Relaxed structures from a DFT study of the reaction O-H* + BCl3 + NH3 → O-BCl2* + NH3·HCl (first ligand exchange) on α-cristobalite SiO2(101) with 4.9 single silanols per nm²

They can include metastable forms, forms that only their symmetry keeps from distorting, and reference structures, such as a clean host or a free molecule. Many lattices were held, and may come from another functional. Learned potentials proposed many of the starting structures, and made any amorphous part.

A slab (1 B, 3 Cl, 19 H, 1 N, 64 O and 32 Si atoms), relaxed in r2SCAN+rVV10 with the first 40 atoms held:
120
Lattice="12.8567 0 0 -2.0524 12.6918 0 0 0 25" pbc="T T F"
H 7.08 2.814 6
H 3.353 5.987 6
H -0.375 9.16 6
H 8.755 12.333 6
H 1.73 0.184 6.474
H 10.859 3.357 6.474
H 7.132 6.53 6.474
H 3.405 9.703 6.474
O 5.86 1.102 7.332
O 2.133 4.275 7.332
O 11.262 7.448 7.332
O 7.535 10.621 7.332
Si 6.589 2.542 7.355
Si 2.862 5.715 7.355
Si -0.866 8.888 7.355
Si 8.264 12.061 7.355
Si 2.254 0.294 7.843
O 9.266 0.518 7.774
Si 11.383 3.467 7.843
O 5.539 3.691 7.774
Si 7.656 6.64 7.843
O 1.812 6.864 7.774
Si 3.929 9.813 7.843
O 10.942 10.037 7.774
O 0 2.816 7.898
O 9.129 5.989 7.898
O 5.402 9.162 7.898
O 1.675 12.335 7.898
Si 5.232 0.017 8.345
O 2.383 1.84 8.29
Si 1.505 3.19 8.345
O 11.512 5.013 8.29
Si 10.634 6.363 8.345
O 7.785 8.186 8.29
Si 6.907 9.536 8.345
O 4.058 11.358 8.29
O 7.806 2.577 8.414
O 4.078 5.75 8.414
O 0.351 8.923 8.414
O 9.48 12.096 8.414
Si 1.65 8.063 8.847
Si 9.111 1.722 8.851
O 10.411 2.68 8.864
Si 5.378 4.891 8.851
O 6.679 5.85 8.866
O 2.951 9.023 8.871
Si 10.777 11.238 8.852
O -0.77 12.187 8.869
O 5.218 0.618 9.843
O 1.555 3.85 9.813
O 10.689 7.008 9.82
O 6.879 10.193 9.827
O 5.197 4.3 10.344
O 1.459 7.451 10.332
O 10.544 10.667 10.344
O 8.957 1.153 10.352
O 0.252 2.082 11.224
O 9.267 5.301 11.204
Si 4.659 0.432 11.344
Si 0.932 3.55 11.264
Si 10.037 6.723 11.262
O 5.51 8.517 11.285
Si 6.285 9.945 11.309
O 1.837 11.701 11.476
O -0.152 4.696 11.617
O 9.007 7.912 11.608
O 3.635 1.63 11.694
O 5.259 11.101 11.774
Si 9.506 1.351 11.867
Si 5.736 4.504 11.859
Si 1.965 7.616 11.855
O -0.28 10.147 11.941
Si 11.102 10.804 11.857
O 10.989 0.748 12.057
O 7.205 3.876 12.056
O 3.448 7.009 12.073
O 5.874 6.078 12.209
O 9.608 2.913 12.272
Si 8.74 4.269 12.347
Si 4.986 7.412 12.338
O 2.089 9.174 12.265
O -1.584 12.351 12.296
O 5.892 0.521 12.376
Si 12.535 1.069 12.362
O 2.1 3.646 12.375
O 11.205 6.731 12.384
O 7.504 9.941 12.368
Si 1.217 10.533 12.4
Si 8.791 9.044 12.749
O 8.504 0.537 12.819
Si 3.41 2.797 12.803
Si -0.353 5.838 12.75
O 0.94 6.819 12.823
O 10.092 10.005 12.838
Si 5.119 12.329 12.834
O 4.7 3.77 12.856
O -0.117 1.777 13.816
O 8.908 4.998 13.798
O 5.107 8.014 13.862
O 1.261 10.889 13.985
H 0.777 1.736 14.187
H 9.76 4.868 14.235
O -0.679 5.143 14.184
H 6.005 8.204 14.179
O 8.412 8.321 14.157
O 3.023 2.191 14.253
H -0.359 4.242 14.316
H 8.711 7.411 14.278
O 4.838 11.746 14.313
H 1.626 11.715 14.364
H 3.694 1.705 14.766
H 3.803 8.839 14.755
H 2.421 9.842 14.869
N 3.124 9.289 15.4
B 4.67 12.396 15.543
Cl 4.77 0.096 15.806
Cl 7.575 1.301 15.763
H 2.655 8.577 15.953
H 3.667 9.923 16.024
Cl 5.078 11.208 16.947

A slab (1 B, 3 Cl, 19 H, 1 N, 64 O and 32 Si atoms), relaxed in r2SCAN+rVV10 with the first 40 atoms held:
120
Lattice="12.8567 0 0 -2.0524 12.6918 0 0 0 25" pbc="T T F"
H 7.08 2.814 6
H 3.353 5.987 6
H -0.375 9.16 6
H 8.755 12.333 6
H 1.73 0.184 6.474
H 10.859 3.357 6.474
H 7.132 6.53 6.474
H 3.405 9.703 6.474
O 5.86 1.102 7.332
O 2.133 4.275 7.332
O 11.262 7.448 7.332
O 7.535 10.621 7.332
Si 6.589 2.542 7.355
Si 2.862 5.715 7.355
Si -0.866 8.888 7.355
Si 8.264 12.061 7.355
Si 2.254 0.294 7.843
O 9.266 0.518 7.774
Si 11.383 3.467 7.843
O 5.539 3.691 7.774
Si 7.656 6.64 7.843
O 1.812 6.864 7.774
Si 3.929 9.813 7.843
O 10.942 10.037 7.774
O 0 2.816 7.898
O 9.129 5.989 7.898
O 5.402 9.162 7.898
O 1.675 12.335 7.898
Si 5.232 0.017 8.345
O 2.383 1.84 8.29
Si 1.505 3.19 8.345
O 11.512 5.013 8.29
Si 10.634 6.363 8.345
O 7.785 8.186 8.29
Si 6.907 9.536 8.345
O 4.058 11.358 8.29
O 7.806 2.577 8.414
O 4.078 5.75 8.414
O 0.351 8.923 8.414
O 9.48 12.096 8.414
Si 9.113 1.724 8.844
Si 10.771 11.236 8.847
O 10.41 2.682 8.864
Si 5.378 4.892 8.859
O 6.68 5.849 8.865
Si 1.649 8.065 8.851
O 2.953 9.02 8.87
O -0.771 12.181 8.869
O 1.558 3.85 9.812
O 10.686 7.016 9.816
O 6.915 10.167 9.833
O 5.234 0.588 9.863
O 8.969 1.15 10.343
O 1.449 7.475 10.344
O 10.471 10.662 10.323
O 5.203 4.327 10.365
O 0.27 2.065 11.212
O 9.244 5.312 11.184
Si 0.948 3.535 11.266
Si 10.028 6.726 11.254
O 5.524 8.499 11.306
Si 6.313 9.916 11.305
Si 4.661 0.378 11.361
O 1.83 11.655 11.462
O -0.145 4.673 11.625
O 8.999 7.912 11.614
O 3.659 1.59 11.718
O 5.299 11.109 11.7
Si 9.531 1.375 11.846
O -0.313 10.096 11.782
Si 11.082 10.78 11.815
Si 5.718 4.511 11.895
Si 1.94 7.628 11.875
O 11.002 0.759 12.06
O 7.198 3.898 12.09
O 3.428 7.032 12.074
O 9.617 2.936 12.242
Si 8.74 4.287 12.341
O 5.83 6.078 12.294
O 2.038 9.176 12.339
O -1.581 12.324 12.256
O 5.88 0.422 12.43
Si 12.56 1.05 12.352
O 2.12 3.621 12.37
O 11.194 6.71 12.376
Si 4.957 7.429 12.381
O 7.506 9.934 12.394
Si 1.125 10.525 12.379
Si -0.364 5.82 12.747
O 8.506 0.584 12.799
Si 3.411 2.752 12.828
O 0.925 6.801 12.829
Si 8.799 9.035 12.765
O 10.099 9.996 12.836
Si 5.176 12.308 12.777
O 4.701 3.732 12.875
O -0.076 1.743 13.808
O 8.947 5 13.794
O 5.034 8.086 13.886
O 0.921 10.926 13.921
H 0.827 1.713 14.165
H 9.839 4.928 14.166
O -0.72 5.129 14.179
H 5.925 8.253 14.228
O 8.439 8.319 14.179
O 2.986 2.147 14.262
H -0.36 4.249 14.342
H 8.725 7.404 14.294
O 5.104 11.62 14.261
H 1.393 11.641 14.429
H 3.56 1.517 14.753
H 3.734 9.22 14.812
H 2.062 9.451 14.839
N 2.934 9.56 15.369
B 5.399 12.046 15.501
H 2.999 10.593 15.57
Cl 2.484 12.603 15.766
Cl 7.926 0.991 15.896
H 2.896 9.051 16.248
Cl 5.537 10.813 16.775

A slab (1 B, 3 Cl, 19 H, 1 N, 64 O and 32 Si atoms), relaxed in r2SCAN+rVV10 with the first 40 atoms held:
120
Lattice="12.8567 0 0 -2.0524 12.6918 0 0 0 25" pbc="T T F"
H 7.08 2.814 6
H 3.353 5.987 6
H -0.375 9.16 6
H 8.755 12.333 6
H 1.73 0.184 6.474
H 10.859 3.357 6.474
H 7.132 6.53 6.474
H 3.405 9.703 6.474
O 5.86 1.102 7.332
O 2.133 4.275 7.332
O 11.262 7.448 7.332
O 7.535 10.621 7.332
Si 6.589 2.542 7.355
Si 2.862 5.715 7.355
Si -0.866 8.888 7.355
Si 8.264 12.061 7.355
Si 2.254 0.295 7.843
O 9.267 0.518 7.774
Si 11.383 3.467 7.843
O 5.539 3.691 7.774
Si 7.656 6.64 7.843
O 1.812 6.864 7.774
Si 3.929 9.813 7.843
O 10.941 10.037 7.774
O 0 2.816 7.898
O 9.129 5.989 7.898
O 5.402 9.162 7.898
O 1.675 12.335 7.898
Si 5.232 0.017 8.345
O 2.383 1.84 8.29
Si 1.505 3.19 8.345
O 11.512 5.013 8.29
Si 10.634 6.363 8.345
O 7.785 8.186 8.29
Si 6.907 9.536 8.345
O 4.058 11.358 8.29
O 7.806 2.577 8.414
O 4.078 5.75 8.414
O 0.351 8.923 8.414
O 9.481 12.096 8.414
Si 9.105 1.72 8.846
Si 10.771 11.238 8.845
O 10.408 2.675 8.864
Si 5.38 4.89 8.858
O 6.68 5.848 8.864
Si 1.652 8.071 8.863
O 2.956 9.023 8.866
O -0.77 12.181 8.87
O 5.358 0.617 9.823
O 10.662 7.008 9.822
O 6.886 10.182 9.828
O 1.533 3.782 9.852
O 8.899 1.132 10.331
O 10.483 10.664 10.325
O 5.201 4.311 10.357
O 1.464 7.587 10.397
Si 4.632 0.437 11.233
O 9.197 5.345 11.226
O 0.029 2.173 11.301
Si 0.895 3.542 11.318
Si 9.992 6.756 11.265
O 5.498 8.512 11.295
Si 6.258 9.942 11.295
O 1.723 11.747 11.263
O 3.632 1.689 11.386
O 8.978 7.96 11.612
O -0.055 4.802 11.66
O 5.235 11.136 11.686
Si 11.008 10.848 11.838
Si 9.405 1.356 11.851
Si 5.666 4.512 11.899
Si 1.923 7.785 11.945
O -0.364 10.21 11.908
O 10.853 0.684 12.069
O 9.556 2.925 12.202
O 7.151 3.922 12.151
O 3.391 7.179 12.18
O -1.668 12.401 12.245
O 5.732 6.074 12.285
Si 1.107 10.683 12.298
O 5.729 0.41 12.417
Si 12.385 1.078 12.39
Si 8.707 4.29 12.362
O 11.156 6.751 12.386
Si 4.953 7.483 12.433
O 2.012 9.362 12.383
O 7.451 9.974 12.383
O 2.047 3.457 12.458
Si 3.415 2.621 12.701
O 8.331 0.645 12.82
O 4.64 3.683 12.845
Si -0.36 5.936 12.775
Si 8.741 9.082 12.76
O 10.027 10.061 12.844
Si 5.044 12.301 12.8
O 0.875 6.974 12.866
H 1.142 12.615 13.743
O 8.949 4.937 13.837
O 1.072 11.588 13.752
O 3.352 1.588 13.95
O -0.263 1.705 13.871
O 5.156 8.119 13.907
H 9.863 4.917 14.159
O -0.728 5.238 14.2
H 6.061 8.245 14.224
O 8.366 8.378 14.176
O 4.935 11.763 14.32
H 8.8 7.55 14.405
H 0.243 1.165 14.496
H -0.235 4.453 14.46
H 4.181 1.63 14.648
H 4.248 11.136 14.581
Cl 0.066 9.4 15.03
B 0.713 11.087 15.187
H 5.932 0.802 15.337
H 5.951 2.447 15.331
N 5.371 1.634 15.516
Cl -0.533 12.265 15.866
Cl 2.285 11.14 16.157
H 5.133 1.631 16.502

A slab (1 B, 3 Cl, 19 H, 1 N, 64 O and 32 Si atoms), relaxed in r2SCAN+rVV10 with the first 40 atoms held:
120
Lattice="12.8567 0 0 -2.0524 12.6918 0 0 0 25" pbc="T T F"
H 7.08 2.814 6
H 3.353 5.987 6
H -0.375 9.16 6
H 8.755 12.333 6
H 1.73 0.184 6.474
H 10.859 3.357 6.474
H 7.132 6.53 6.474
H 3.405 9.703 6.474
O 5.86 1.102 7.332
O 2.133 4.275 7.332
O 11.262 7.448 7.332
O 7.535 10.621 7.332
Si 6.589 2.542 7.355
Si 2.862 5.715 7.355
Si -0.866 8.888 7.355
Si 8.264 12.061 7.355
Si 2.254 0.295 7.843
O 9.267 0.518 7.774
Si 11.383 3.467 7.843
O 5.539 3.691 7.774
Si 7.656 6.64 7.843
O 1.812 6.864 7.774
Si 3.929 9.813 7.843
O 10.941 10.037 7.774
O 0 2.816 7.898
O 9.129 5.989 7.898
O 5.402 9.162 7.898
O 1.675 12.335 7.898
Si 5.232 0.017 8.345
O 2.383 1.84 8.29
Si 1.505 3.19 8.345
O 11.512 5.013 8.29
Si 10.634 6.363 8.345
O 7.785 8.186 8.29
Si 6.907 9.536 8.345
O 4.058 11.358 8.29
O 7.806 2.577 8.414
O 4.078 5.75 8.414
O 0.351 8.923 8.414
O 9.481 12.096 8.414
Si 9.103 1.721 8.849
Si 10.773 11.24 8.841
O 10.408 2.673 8.864
Si 5.374 4.89 8.855
O 6.681 5.843 8.866
Si 1.653 8.072 8.859
O 2.958 9.023 8.865
O -0.769 12.182 8.87
O 5.388 0.615 9.82
O 10.676 6.977 9.837
O 6.907 10.155 9.844
O 1.528 3.785 9.853
O 8.889 1.148 10.34
O 5.14 4.321 10.348
O 10.495 10.663 10.322
O 1.461 7.585 10.387
Si 4.666 0.409 11.227
O 1.762 11.717 11.238
O 0.037 2.164 11.287
Si 0.906 3.531 11.327
O 9.21 5.319 11.267
Si 10.039 6.71 11.292
O 5.546 8.438 11.287
Si 6.294 9.874 11.312
O 3.657 1.649 11.382
O 9.023 7.923 11.632
O -0.042 4.779 11.706
O 5.266 11.056 11.722
Si 11.05 10.859 11.822
Si 9.409 1.335 11.86
Si 5.658 4.462 11.876
Si 1.946 7.775 11.926
O -0.329 10.208 11.884
O 10.865 0.666 12.028
O 7.139 3.835 12.003
O 3.408 7.134 12.118
O -1.635 12.409 12.232
O 9.536 2.892 12.278
O 5.752 6.013 12.324
Si 1.146 10.667 12.283
O 5.764 0.361 12.409
Si 12.39 1.071 12.373
O 2.072 3.414 12.447
Si 8.663 4.248 12.358
O 11.189 6.691 12.421
Si 4.962 7.423 12.417
O 2.057 9.35 12.37
O 7.471 9.861 12.424
Si 3.429 2.575 12.697
O 8.365 0.573 12.823
O 4.661 3.628 12.849
Si -0.297 5.92 12.834
Si 8.825 9.054 12.769
O 10.069 10.08 12.839
Si 5.068 12.245 12.811
O 0.901 6.999 12.862
O 1.101 11.577 13.734
H 1.167 12.618 13.73
O 3.367 1.526 13.936
O 12.541 1.688 13.862
O 8.82 4.83 13.865
O 5.097 8.081 13.892
H 8.685 5.77 14.027
H 5.972 8.265 14.247
O 8.627 8.302 14.205
O -0.399 5.306 14.321
O 4.941 11.726 14.338
H 11.97 4.486 14.444
H 0.267 1.221 14.477
H 4.221 11.137 14.603
H 4.188 1.579 14.656
H 9.241 8.531 14.909
Cl 0.065 9.387 14.996
B 0.733 11.071 15.158
H 5.944 0.791 15.334
H 5.897 2.434 15.414
N 5.346 1.59 15.538
Cl -0.501 12.251 15.85
Cl 2.305 11.087 16.136
H 5.076 1.523 16.514

A slab (1 B, 3 Cl, 19 H, 1 N, 64 O and 32 Si atoms), relaxed in r2SCAN+rVV10 with the first 40 atoms held:
120
Lattice="12.8567 0 0 -2.0524 12.6918 0 0 0 25" pbc="T T F"
H 7.08 2.814 6
H 3.353 5.987 6
H -0.375 9.16 6
H 8.755 12.333 6
H 1.73 0.184 6.474
H 10.859 3.357 6.474
H 7.132 6.53 6.474
H 3.405 9.703 6.474
O 5.86 1.102 7.332
O 2.133 4.275 7.332
O 11.262 7.448 7.332
O 7.535 10.621 7.332
Si 6.589 2.542 7.355
Si 2.862 5.715 7.355
Si -0.866 8.888 7.355
Si 8.264 12.061 7.355
Si 2.254 0.295 7.843
O 9.267 0.518 7.774
Si 11.383 3.467 7.843
O 5.539 3.691 7.774
Si 7.656 6.64 7.843
O 1.812 6.864 7.774
Si 3.929 9.813 7.843
O 10.941 10.037 7.774
O 0 2.816 7.898
O 9.129 5.989 7.898
O 5.402 9.162 7.898
O 1.675 12.335 7.898
Si 5.232 0.017 8.345
O 2.383 1.84 8.29
Si 1.505 3.19 8.345
O 11.512 5.013 8.29
Si 10.634 6.363 8.345
O 7.785 8.186 8.29
Si 6.907 9.536 8.345
O 4.058 11.358 8.29
O 7.806 2.577 8.414
O 4.078 5.75 8.414
O 0.351 8.923 8.414
O 9.481 12.096 8.414
Si 9.103 1.721 8.845
O 10.41 2.672 8.865
Si 5.378 4.89 8.856
O 6.681 5.846 8.865
Si 1.653 8.07 8.856
O 2.955 9.025 8.868
Si 10.771 11.239 8.85
O -0.769 12.181 8.87
O 5.344 0.606 9.83
O 10.683 6.998 9.826
O 6.897 10.182 9.827
O 1.54 3.785 9.853
O 8.87 1.15 10.332
O 10.49 10.686 10.341
O 5.18 4.308 10.35
O 1.472 7.551 10.38
O 9.249 5.279 11.192
Si 4.656 0.425 11.262
O 0.122 2.1 11.297
Si 0.934 3.5 11.323
Si 10.026 6.698 11.265
O 5.529 8.481 11.271
Si 6.282 9.915 11.295
O 1.746 11.734 11.307
O 3.659 1.672 11.443
O 8.992 7.878 11.629
O -0.082 4.708 11.692
O 5.254 11.095 11.704
Si 9.422 1.326 11.84
Si 5.685 4.489 11.881
Si 1.961 7.736 11.916
O -0.349 10.205 11.897
Si 11.013 10.831 11.862
O 10.875 0.645 11.964
O 7.17 3.876 12.063
O 3.432 7.136 12.139
O 9.58 2.886 12.252
Si 8.713 4.247 12.327
O 5.787 6.05 12.274
Si 1.132 10.632 12.294
O -1.687 12.364 12.346
O 5.776 0.394 12.421
Si 12.38 1.056 12.392
O 11.188 6.672 12.391
Si 4.991 7.45 12.409
O 2.024 9.306 12.36
O 7.482 9.923 12.375
O 2.081 3.457 12.466
Si 3.447 2.62 12.749
O 8.381 0.593 12.823
Si -0.31 5.883 12.775
O 0.926 6.915 12.843
Si 8.759 9.017 12.762
O 10.049 9.988 12.839
Si 5.078 12.27 12.814
O 4.672 3.685 12.855
O 8.893 4.953 13.793
O 1.144 11.409 13.822
O 12.464 1.658 13.888
O 5.178 8.091 13.883
H 1.097 12.408 13.873
O 3.342 1.629 14.016
H -0.353 2.607 14.04
H 9.752 4.825 14.213
O -0.533 5.152 14.222
H 6.079 8.226 14.206
O 8.392 8.302 14.176
H 8.674 7.386 14.288
O 4.966 11.735 14.331
H 4.308 11.064 14.574
H 4.112 1.557 14.731
H -0.178 5.594 14.998
Cl -0.204 9.332 15.012
B 0.971 10.709 15.237
H 5.944 0.654 15.415
Cl 2.641 10.085 15.719
N 5.187 1.226 15.788
H 5.602 2.027 16.251
Cl 0.35 12.001 16.353
H 4.716 0.667 16.495

A slab (1 B, 3 Cl, 19 H, 1 N, 64 O and 32 Si atoms), relaxed in r2SCAN+rVV10 with the first 40 atoms held:
120
Lattice="12.8567 0 0 -2.0524 12.6918 0 0 0 25" pbc="T T F"
H 7.08 2.814 6
H 3.353 5.987 6
H -0.375 9.16 6
H 8.755 12.333 6
H 1.73 0.184 6.474
H 10.859 3.357 6.474
H 7.132 6.53 6.474
H 3.405 9.703 6.474
O 5.86 1.102 7.332
O 2.133 4.275 7.332
O 11.262 7.448 7.332
O 7.535 10.621 7.332
Si 6.589 2.542 7.355
Si 2.862 5.715 7.355
Si -0.866 8.888 7.355
Si 8.264 12.061 7.355
Si 2.254 0.294 7.843
O 9.266 0.518 7.774
Si 11.383 3.467 7.843
O 5.539 3.691 7.774
Si 7.656 6.64 7.843
O 1.812 6.864 7.774
Si 3.929 9.813 7.843
O 10.942 10.037 7.774
O 0 2.816 7.898
O 9.129 5.989 7.898
O 5.402 9.162 7.898
O 1.675 12.335 7.898
Si 5.232 0.017 8.345
O 2.383 1.84 8.29
Si 1.505 3.19 8.345
O 11.512 5.013 8.29
Si 10.634 6.363 8.345
O 7.785 8.186 8.29
Si 6.907 9.536 8.345
O 4.058 11.358 8.29
O 7.806 2.577 8.414
O 4.078 5.75 8.414
O 0.351 8.923 8.414
O 9.48 12.096 8.414
Si 9.105 1.72 8.846
Si 10.771 11.239 8.845
O 10.409 2.674 8.865
Si 5.379 4.89 8.859
O 6.68 5.848 8.865
Si 1.652 8.071 8.864
O 2.957 9.023 8.867
O -0.77 12.181 8.871
O 5.361 0.614 9.825
O 10.665 7.01 9.822
O 6.886 10.185 9.826
O 1.535 3.783 9.851
O 8.902 1.135 10.334
O 10.478 10.669 10.326
O 5.198 4.31 10.357
O 1.464 7.588 10.399
Si 4.639 0.437 11.237
O 9.208 5.338 11.218
O 0.045 2.164 11.307
Si 0.901 3.541 11.318
Si 9.998 6.751 11.264
O 5.502 8.512 11.294
Si 6.26 9.943 11.294
O 1.728 11.746 11.27
O 3.641 1.691 11.387
O 8.977 7.95 11.615
O -0.057 4.795 11.657
O 5.236 11.135 11.687
Si 11.008 10.843 11.839
Si 9.411 1.357 11.853
Si 5.669 4.511 11.898
Si 1.923 7.78 11.947
O -0.362 10.209 11.892
O 10.86 0.687 12.069
O 7.155 3.923 12.141
O 9.56 2.925 12.211
O 3.394 7.18 12.178
O 5.734 6.073 12.282
Si 1.107 10.679 12.295
O -1.666 12.393 12.262
O 5.736 0.41 12.421
Si 12.393 1.074 12.397
Si 8.71 4.29 12.358
O 11.161 6.748 12.387
Si 4.957 7.482 12.431
O 2.007 9.356 12.394
O 7.457 9.976 12.378
O 2.057 3.468 12.454
Si 3.421 2.625 12.7
O 8.34 0.64 12.82
O 4.646 3.683 12.849
Si -0.358 5.928 12.775
Si 8.74 9.076 12.759
O 10.03 10.05 12.843
Si 5.051 12.3 12.803
O 0.879 6.964 12.867
H 1.124 12.601 13.744
O 8.946 4.952 13.829
O 1.069 11.575 13.756
O 3.328 1.587 13.941
O -0.26 1.703 13.879
O 5.162 8.117 13.905
H 9.858 4.926 14.156
O -0.723 5.225 14.198
H 6.068 8.249 14.217
O 8.356 8.374 14.174
O 4.947 11.758 14.322
H -0.246 4.424 14.44
H 8.747 7.518 14.378
H 0.256 1.176 14.504
H 4.267 11.119 14.575
H 4.097 1.596 14.693
Cl -0.064 9.435 15.009
B 0.731 11.053 15.188
H 5.87 0.785 15.39
N 5.186 1.476 15.696
H 5.676 2.349 15.865
Cl -0.371 12.316 15.956
Cl 2.339 10.929 16.096
H 4.81 1.143 16.578

A slab (16 H, 64 O and 32 Si atoms), relaxed in r2SCAN+rVV10 with the first 40 atoms held:
112
Lattice="12.8567 0 0 -2.0524 12.6918 0 0 0 25" pbc="T T F"
H 7.08 2.814 6
H 3.353 5.987 6
H -0.375 9.16 6
H 8.755 12.333 6
H 1.73 0.184 6.474
H 10.859 3.357 6.474
H 7.132 6.53 6.474
H 3.405 9.703 6.474
O 5.86 1.102 7.332
O 2.133 4.275 7.332
O 11.262 7.448 7.332
O 7.535 10.621 7.332
Si 6.589 2.542 7.355
Si 2.862 5.715 7.355
Si -0.866 8.888 7.355
Si 8.264 12.061 7.355
Si 2.254 0.294 7.843
O 9.266 0.518 7.774
Si 11.383 3.467 7.843
O 5.539 3.691 7.774
Si 7.656 6.64 7.843
O 1.812 6.864 7.774
Si 3.929 9.813 7.843
O 10.942 10.037 7.774
O 0 2.816 7.898
O 9.129 5.989 7.898
O 5.402 9.162 7.898
O 1.675 12.335 7.898
Si 5.232 0.017 8.345
O 2.383 1.84 8.29
Si 1.505 3.19 8.345
O 11.512 5.013 8.29
Si 10.634 6.363 8.345
O 7.785 8.186 8.29
Si 6.907 9.536 8.345
O 4.058 11.358 8.29
O 7.806 2.577 8.414
O 4.078 5.75 8.414
O 0.351 8.923 8.414
O 9.48 12.096 8.414
Si 9.107 1.721 8.849
O 10.411 2.675 8.867
Si 5.38 4.894 8.852
O 6.682 5.849 8.867
Si 1.65 8.066 8.858
O 2.954 9.019 8.868
Si 10.776 11.239 8.852
O -0.772 12.19 8.869
O 5.263 0.627 9.839
O 1.546 3.812 9.834
O 10.672 7.012 9.819
O 6.915 10.178 9.825
O 8.909 1.153 10.346
O 10.533 10.684 10.348
O 5.194 4.321 10.353
O 1.446 7.506 10.362
O 0.115 2.096 11.22
O 9.224 5.32 11.204
O 5.478 8.508 11.249
Si 4.616 0.368 11.29
Si 0.882 3.523 11.271
Si 10.005 6.74 11.257
Si 6.263 9.927 11.278
O 1.754 11.656 11.282
O 3.594 1.584 11.612
O -0.149 4.714 11.62
O 8.979 7.933 11.606
O 5.248 11.13 11.639
Si 9.404 1.358 11.874
Si 5.692 4.537 11.879
Si 1.923 7.675 11.904
Si 11.049 10.832 11.875
O -0.338 10.189 12.008
O 10.872 0.718 12.084
O 7.162 3.92 12.12
O 3.403 7.068 12.106
O 9.549 2.921 12.264
O 5.79 6.096 12.272
O 2.017 9.227 12.347
O -1.664 12.387 12.319
O 5.762 0.385 12.427
Si 12.412 1.08 12.36
O 2.033 3.515 12.414
Si 8.71 4.297 12.359
O 11.168 6.734 12.381
Si 4.94 7.469 12.379
O 7.441 9.932 12.384
Si 1.178 10.605 12.383
Si 3.401 2.719 12.745
O 8.353 0.605 12.831
O 4.649 3.738 12.833
Si -0.383 5.854 12.751
O 0.895 6.84 12.837
Si 8.743 9.054 12.755
O 10.022 10.043 12.842
Si 5.065 12.257 12.798
O -0.267 1.81 13.814
O 8.929 5.008 13.812
O 5.094 8.142 13.849
O 1.333 11.225 13.873
H 1.179 12.166 14.007
O 3.182 1.966 14.184
H 9.831 4.966 14.166
O -0.745 5.132 14.167
H 5.996 8.259 14.18
O 8.394 8.33 14.169
H 0.577 1.666 14.258
H -0.454 4.217 14.27
H 8.695 7.421 14.289
O 4.97 11.606 14.272
H 4.469 10.79 14.37
H 3.833 2.134 14.869

A slab (16 H, 64 O and 32 Si atoms), relaxed in r2SCAN+rVV10 with the first 40 atoms held:
112
Lattice="12.8567 0 0 -2.0524 12.6918 0 0 0 25" pbc="T T F"
H 7.08 2.814 6
H 3.353 5.987 6
H -0.375 9.16 6
H 8.755 12.333 6
H 1.73 0.184 6.474
H 10.859 3.357 6.474
H 7.132 6.53 6.474
H 3.405 9.703 6.474
O 5.86 1.102 7.332
O 2.133 4.275 7.332
O 11.262 7.448 7.332
O 7.535 10.621 7.332
Si 6.589 2.542 7.355
Si 2.862 5.715 7.355
Si -0.866 8.888 7.355
Si 8.264 12.061 7.355
Si 2.254 0.294 7.843
O 9.266 0.518 7.774
Si 11.383 3.467 7.843
O 5.539 3.691 7.774
Si 7.656 6.64 7.843
O 1.812 6.864 7.774
Si 3.929 9.813 7.843
O 10.942 10.037 7.774
O 0 2.816 7.898
O 9.129 5.989 7.898
O 5.402 9.162 7.898
O 1.675 12.335 7.898
Si 5.232 0.017 8.345
O 2.383 1.84 8.29
Si 1.505 3.19 8.345
O 11.512 5.013 8.29
Si 10.634 6.363 8.345
O 7.785 8.186 8.29
Si 6.907 9.536 8.345
O 4.058 11.358 8.29
O 7.806 2.577 8.414
O 4.078 5.75 8.414
O 0.351 8.923 8.414
O 9.48 12.096 8.414
Si 9.103 1.72 8.846
O 10.411 2.67 8.867
Si 5.381 4.893 8.85
O 6.681 5.85 8.866
Si 1.65 8.066 8.857
O 2.954 9.02 8.866
Si 10.777 11.239 8.853
O -0.774 12.191 8.869
O 5.267 0.641 9.831
O 1.549 3.793 9.844
O 10.678 7.013 9.819
O 6.913 10.179 9.826
O 8.871 1.142 10.333
O 5.212 4.306 10.346
O 1.453 7.506 10.361
O 10.545 10.682 10.351
O 9.259 5.305 11.204
Si 4.619 0.392 11.282
O 0.112 2.129 11.291
Si 0.911 3.539 11.301
Si 10.019 6.735 11.259
O 5.485 8.521 11.268
Si 6.271 9.936 11.286
O 1.755 11.68 11.271
O 3.6 1.608 11.606
O -0.104 4.75 11.63
O 8.981 7.918 11.609
O 5.263 11.142 11.652
Si 9.408 1.331 11.845
Si 5.721 4.534 11.867
Si 1.947 7.691 11.896
Si 11.06 10.828 11.878
O 10.866 0.652 11.986
O -0.32 10.204 12.016
O 7.191 3.914 12.113
O 3.419 7.066 12.096
O 9.579 2.892 12.23
O 5.821 6.099 12.234
Si 8.744 4.271 12.348
O 2.051 9.249 12.317
O -1.678 12.38 12.34
O 5.773 0.408 12.412
Si 12.382 1.064 12.356
O 2.065 3.533 12.438
O 11.181 6.744 12.384
Si 4.957 7.459 12.38
O 7.46 9.935 12.382
Si 1.202 10.62 12.372
O 8.377 0.596 12.841
Si 3.431 2.728 12.763
O 4.679 3.753 12.83
Si -0.355 5.888 12.757
O 0.911 6.887 12.847
Si 8.753 9.044 12.754
O 10.041 10.023 12.843
Si 5.065 12.276 12.801
O 12.504 1.807 13.805
O 8.974 4.958 13.81
O 5.099 8.084 13.868
O 1.387 11.238 13.863
H 1.184 12.17 14.007
H 9.887 4.941 14.136
O 3.29 1.961 14.196
O -0.717 5.169 14.176
H 5.993 8.254 14.196
O 8.405 8.327 14.172
H -0.308 4.311 14.341
H 8.703 7.417 14.293
O 4.943 11.651 14.285
H 4.232 11.021 14.445
H 12.401 1.265 14.591
H 3.965 2.156 14.851
